Calculated properties

r2SCAN+rVV10 predicts that MgHgTe2 (R3m) has a shear modulus of 13 GPa and an elastic modulus (E) of 35 GPa.